{"formula": "threefold F in HfO2, 2 nm on 1.43 nm of SiO2 with a dipole of −0.2 V", "xc": "HSE06 trap levels in multiphonon rate equations with Poisson's equation", "log₁₀(ΔVth/mV)": -0.709}